[r2SCAN] ruthenium at a Σ19 [1-10](116) symmetrical tilt grain boundary in body-centered cubic molybdenum, Mo-site substitution, solute areal density 3.27 nm⁻²: smallest distance between an ruthenium atom and any molybdenum atom = 2.52 Å, ruthenium solute charge by Bader partitioning = -1.03 e, dilation normal to the GB plane relative to the clean GB = -0.13 Å